[harmonic transition-state theory on rev-vdW-DF2] reaction Ru(Me-amd)2(CO)2* + H* → Ru(Me-amd)(CO)2* + HMe-amd* on Ru(0001), HMe-amd: N,N'-dimethylacetamidine, Me-amd: N,N'-dimethylacetamidinate (remark: this method missed its lab check on barriers; the saddle is only one stage's, and another may be higher; the barrier may be far too high, as the path may not begin at the reactant's lowest pose; DFT didn't follow the whole path): log10 of the forward rate constant in s⁻¹ (200 °C, per site at unit coverages) = -3.9, log10 of the forward rate constant in s⁻¹ (300 °C, per site at unit coverages) = -0.5, log10 of the forward rate constant in s⁻¹ (400 °C, per site at unit coverages) = 1.9